Computed values

PBE0@PBE predicts that PbMgN<sub>2</sub> in R-3m has a calculated band gap of 1.54 eV.
MS2 gives Ru<sub>2</sub>MoTi in P4/mmm a calculated band gap of 0.00 eV.
GGA-PBEsol predicts that BiIn<sub>2</sub>Se<sub>4</sub> in P4/nnc has a calculated band gap of 1.49 eV.
GGA-PBEsol predicts that PbSnSTe in R3m (-1.2% biaxial strain in the (0001) plane) has a calculated band gap of 0.00 eV.
PBEsol0 gives Al<sub>2</sub>AsSb in P3m1 a calculated band gap of 1.77 eV.
LDA predicts that In<sub>2</sub>KCP in P4mm (remark: doubtful: it relaxed to a cell whose proportions differ from the given one's by over 8%) has a calculated band gap of 0.00 eV.
HSE06@PBE predicts that SnSi<sub>3</sub>O<sub>8</sub> in P3m1 has a calculated band gap of 5.23 eV.
HSE06 gives KSbO3 in Pnma a calculated band gap of 0.79 eV.